Simulation summary

W(110) (clean surface), reaction [C4H9S]* + Al(iBu)3 → iBu* + [C4H9S]Al(iBu)2 (Al(iBu)3 = triisobutylaluminium) at a full inhibitor layer of butanethiol (bound by BuSH → C4H9S* + ½ H2; 6.1 per nm²), simulation cell cross-section 1.48 nm² by optB88-vdW//r2SCAN+rVV10 (remark: not checked against measurements; an inhibitor lifts off the surface, over an unknown barrier; from a constrained structure, not a true saddle) → apparent barrier (transition state vs. separated reactants) 4.93 eV, reaction barrier from the adsorbed state 5.70 eV
bare TiN(100) slab, reaction [C3H5O]* + Ru(EtCp)2 → EtCp* + [C3H5O]Ru(EtCp)* (Ru(EtCp)2 = bis(ethylcyclopentadienyl)ruthenium) at a full inhibitor layer of acetone (bound by acetone → C3H5O* + ½ H2; 3.4 per nm²), surface cell area 1.78 nm², p = 10 Pa by transition-state theory on rev-vdW-DF2//r2SCAN+rVV10 (remark: not checked against measurements; from a constrained structure, not a true saddle; with estimated vibrations) → Arrhenius Ea of the reaction from the adsorbed state at 250 °C 4.84 eV, log k (base 10, k in s⁻¹) for the surface reaction from the adsorbed state at 250 °C -33.2, log10 of the reactive sticking probability at 250 °C -46.6
chlorinated monoclinic HfO2(-111), with 2.3 terminal Cl and 6.9 bridging Cl per nm², reaction Cl* + MoO2Cl2 → MoO2Cl3* (bound by one of its O in the place of that Cl), 1.31 nm² cell, gas at 10 Pa by transition-state theory on rev-vdW-DF2//r2SCAN+rVV10 (remark: this method missed its lab check on sticking probabilities; includes the strain of a crowded layer) → Arrhenius Ea of the reaction from the adsorbed state at 250 °C 0.65 eV, log k (base 10, k in s⁻¹) for the surface reaction from the adsorbed state at 250 °C 5.1, log10(k_−1/s⁻¹) for the reverse step at 250 °C 6.3, log10 of the one-way (forward) rate per site in s⁻¹ at 250 °C, with no reverse reaction -4.6
methylated amorphous SiO2 with 2.8 Si-CH3/nm² and 1.4 OH/nm² (model of SiOCH), Si(NCO)4 adsorbed, surface cell area 1.45 nm², p = 10 Pa by transition-state theory on optB88-vdW//r2SCAN+rVV10 (remark: not checked against measurements; one patch of a glass that a learned potential made; the slab may have a lower form) → log10 θeq of the intact molecule at 250 °C, neglecting reactions -6.1
amorphous MoO3 with 4.1 OH per nm² (a model of molybdenum's native oxide), carrying the product of Ru(chd)(CO)3 → Ru(chd)(CO)2* + CO, reaction Ru(chd)(CO)2* + H2 → Ru(chd)(CO)(H2)* + CO, simulation cell cross-section 1.46 nm² by optB88-vdW//r2SCAN+rVV10 (remark: not checked against measurements; an approximate top, which may be no true saddle; one patch of a glass that a learned potential made; the precursor's own reaction is doubtful) → reaction barrier from the adsorbed state 1.39 eV, apparent barrier (transition state vs. separated reactants) 1.30 eV
Cu(111) (clean surface), reaction [C6H6N]* + Si(NCO)4 → NCO* + [C6H6N]Si(NCO)3 at a full inhibitor layer of aniline (bound by aniline → C6H6N* + ½ H2; 5.4 per nm²), surface cell area 1.48 nm², p = 10 Pa by transition-state theory on r2SCAN+rVV10 (remark: not checked against measurements; a surface atom is drawn up, over an unknown barrier; the separated products may be too high; with estimated vibrations) → Arrhenius activation energy of the gaseous product's desorption step, 250 °C 0.88 eV, log10 of the attempt frequency for desorption of the volatile product in s⁻¹ at 250 °C 19.3, log10 k in s⁻¹ for the product desorption step at 250 °C 10.9
Ru(0001) (clean surface), reaction RuO4 → RuO3* + O* at a full inhibitor layer of (dimethylamino)dimethyl(octyl)silane (bound by SiMe2(nOct)(NMe2) → SiC12H28N* + ½ H2; 1.9 per nm²), surface cell area 1.57 nm², p = 10 Pa by transition-state theory on optB88-vdW//r2SCAN+rVV10 (remark: not checked against measurements; an unconfirmed saddle; its electronic state is in doubt; with estimated vibrations) → log10(k_−1/s⁻¹) for the reverse step at 250 °C 11.7
amorphous WO3 with 4.1 OH per nm² (a model of tungsten's native oxide), carrying the product of Ru(PhEt)(Et-chd) → Ru(PhEt)* + Et-chd, reaction Ru(PhEt)* + H2 → Ru(H2)* + PhEt, simulation cell cross-section 1.46 nm² by r2SCAN+rVV10 (remark: not checked against measurements; one patch of a glass that a learned potential made; the precursor's own reaction is doubtful) → reaction energy from the separated reactants to the separated products 2.21 eV
SiC (4H polytype, (0001) surface, one H bound to each top Si), tetrakis(tert-butoxo)hafnium adsorbed, surface cell area 1.56 nm², p = 10 Pa by transition-state theory on optB88-vdW//r2SCAN+rVV10 (remark: not checked against measurements; on the hexagonally stacked one of this polytype's two terraces) → log10 θeq of the intact molecule at 250 °C, neglecting reactions -6.4
Mo(110) (clean surface), MoF6 adsorbed on a full inhibitor layer of butylphosphonic acid (bound by BuPO3H2 → PC4H10O3* + ½ H2; 5.9 per nm²), simulation cell cross-section 1.54 nm² by transition-state theory on optB88-vdW//r2SCAN+rVV10 (remark: not checked against measurements; each molecule is taken to wait as the bound ion; the adsorbed precursor is ionized, so this holds only at about one per cell; with estimated vibrations) → Arrhenius activation energy of molecular desorption at 400 °C 1.32 eV, log10 k_des (k_des in s⁻¹) for desorption of the intact molecule at 250 °C 2.5, log10 k_des (k_des in s⁻¹) for desorption of the intact molecule at 400 °C 5.4, log10 k_des (k_des in s⁻¹) for desorption of the intact molecule at 550 °C 7.2
amorphous Si3N4 film surface with NH2 and NH site densities of 4.3 and 4.3 nm⁻², respectively, tricarbonyl(trimethylenemethane)ruthenium adsorbed on a full inhibitor layer of octylphosphonic acid (bound by OctPO3H2 + NH2* → PC8H18O3* + NH3; 4.3 per nm²), less one molecule per cell,, simulation cell cross-section 1.16 nm² by transition-state theory on HSE06-D3(BJ)//r2SCAN+rVV10 (remark: not checked against measurements; energies may be too low, as the slab itself rearranged; one patch of a glass that a learned potential made; the reference layer relaxed to a lower form; the slab has a lower form; with estimated vibrations) → Arrhenius activation energy of molecular desorption at 250 °C 0.56 eV, log10 k_des (k_des in s⁻¹) for desorption of the intact molecule at 150 °C 10.9, log10 k_des (k_des in s⁻¹) for desorption of the intact molecule at 250 °C 12.2, log10 k_des (k_des in s⁻¹) for desorption of the intact molecule at 350 °C 13.0